Calculations on the (110) facet of cubic MnZn (space group Pm-3m) (8.3 Å film) with PBEsol yield a surface energy of 1.86 J/m².
With LDA, we obtain for the (001) facet of monoclinic AuAg3 (space group C2/m) (14.7 Å film) a mean distance to the nearest neighbour of 2.789 Å, a distance between the film's outermost nuclei of 13.71 Å and a shortest distance between two atoms of 2.742 Å.
Calculations on trigonal Mg5ZnO6 (space group P31m) with rigid-ion Morse (force field) yield an energy of mixing from ZnO and MgO in the P63mc structure of -0.375 meV/atom.
With PBEsol, we obtain for tetragonal MgCd2Te3 (space group I-4m2) a volume of 33.9 Å³ per atom.
Calculations on a neutral calcium vacancy defect (next to 2 C, 6 Ca and 12 Si) in rhombohedral Ca2Si3C (space group R32) (24-atom cell) with LDA yield a density of states within about 0.4 eV of the Fermi level of 0.301 states/eV per atom.
With PBEsol, we obtain for tetragonal Al4Sb2AsP (space group P-42m) (remark: doubtful) a mean electronic relative permittivity of 10.90.
With PBE, we obtain for a neutral H interstitial in Cu2Cd5 (space group P63/mmc) (28-atom cell, Cd-rich) a defect formation energy of 0.55 eV.
With PBE, we obtain for the (001) facet of monoclinic Ba2MnO3 (space group C2/c) (12.7 Å film) (remark: not the ground state) a mean distance to the nearest neighbour of 2.194 Å, a distance between the film's outermost nuclei of 11.34 Å and a shortest distance between two atoms of 1.917 Å.
Calculations on the (11-20) facet of trigonal CoNi2Si6 (space group P-3m1) (3.8 Å film) with PBEsol yield a mean distance to the nearest neighbour of 2.284 Å, a distance between the film's outermost nuclei of 2.070 Å and a shortest distance between two atoms of 2.264 Å.
With PBEsol, we obtain for the (010) facet of orthorhombic Ni2GeSi (space group Pmc21) (5.6 Å film) a mean distance to the nearest neighbour of 2.258 Å, a distance between the film's outermost nuclei of 4.075 Å and a shortest distance between two atoms of 2.221 Å.
With PBEsol, we obtain for a two-dimensional structure of BiSbTe3 a lattice constant a of 4.278 Å, a lattice constant b of 7.419 Å and a height between the outermost atoms of 7.435 Å.
With PBEsol, we obtain for a two-dimensional structure of ZnSnI6 an ionization potential of 6.14 eV.